Simulation summary

Compound; Space group; System; Method; Result
Ruddlesden-Popper Ba2O4Zr; -; +4.5% shear, axes [001] and [100]; hybrid DFT (HSE06); calculated VBM–CBM gap 4.62 eV
NiPbBr6; R-3; -; hybrid DFT (HSE06); cell volume per atom 29.4 Å³ per atom